r2SCAN+rVV10 run on SrCaMgSbP in Cmc21 finished: conduction-band effective mass = 0.36 mₑ
r2SCAN run on MnRhSnO6 in P42nm, 119Sn Mössbauer effect finished: Sn Mössbauer shift δ (w.r.t. CaSnO3 or SnO2) = 0.17 mm/s, ΔEQ(Sn) = -0.51 mm/s, Vzz at the Sn nucleus = 5.96 ×10²¹ V/m², ηQ(Sn) = 0.50